Crystal	System	Method	Remark	Result
hydroxylated monoclinic HfO2(-111), with 2.3 terminal OH and 2.3 bridging OH per nm²	band of the O-H stretch of hydrogen-bonded OH bonded to two Hf (2 modes per cell) at the reacting site before the step O-H* + SiMe3(NMe2) → O-SiMe3* + HNMe2, 1.3 nm² cell	r2SCAN+rVV10	not checked against measurements	IR intensity per cell with the field normal to the surface 75 km/mol
β-Si<sub>3</sub>N<sub>4</sub>(0001) surface terminated with 6.0 NH<sub>2</sub> and 6.0 NH per nm²	band of the bend of NH bonded to two Si (mixed with the antisymmetric Si-N stretch of NH bonded to two Si; the higher in wavenumber of 2 such; one mode per cell) at the reacting site after the step N-H* + MoF6 → N-MoF5* + HF, cell covering 1.5 square nanometres	PBEsol	not checked against measurements; the product may have lower forms	IR intensity per cell with the field normal to the surface 13 km/mol
bare silicon (001) surface with a 2×1 reconstruction	band of the rock of PH2 bonded to Si (one mode per cell) at the reacting site after the step PH3(g) → PH2* + H* (at the two atoms of one dimer (bare Si and bare C)), cell covering 2.4 square nanometres	PBEsol	not checked against measurements; the product may have lower forms; rough, from few k-points	I<sub>IR</sub> per cell (in-plane, x + y) 80 km/mol
α-quartz SiO2(0001) with 9.7 geminal silanols per nm²	band of the bend of OH bonded to Si (the higher in wavenumber of 2 such; 7 modes per cell), cell covering 1.4 square nanometres	PBEsol	not checked against measurements; rough, from few k-points	I<sub>IR</sub> per cell (in-plane, x + y) 1000 km/mol